{"compound": "AsMoP", "space_group": "Cm", "method": "DFT (r2SCAN)", "ΔEf [eV per atom]": -0.37}